B3LYP-D4/C-PCM predicts that TS1 for aqueous NH3-assisted Si–Ge hydrolysis of the SiGe model cluster SiH(OH)2-GeH3 (3 further explicit waters, etchant at 1 mol/L, associative path; at this point: Si-O forms and H transfer) has a Si-Ge distance (bond to the leaving group) of 2.398 Å, a magnitude of the imaginary frequency of 589 cm-1, a Si-O distance (forming bond) of 2.043 Å and an angle between the forming bond and the bond to the leaving group of 86 degrees.
B3LYP-D4/C-PCM gives the intermediate in the aqueous oxidation of the Si-Ge bond of SiH(OH)2-GeH3 (a cluster model of SiGe) by ClO⁻ (3 further explicit waters, etchant at 1 mol/L, multistep oxidation; at this point: adduct) a Si-Ge distance (bond to the leaving group) of 2.435 Å.